Simulation summary

BaHg₅ (#191) was studied in PBEsol, where its calculated band-gap energy equals 0.00 eV.
Within HSE06, BeO₃Si (#72) is found to have a calculated band-gap energy of 7.55 eV.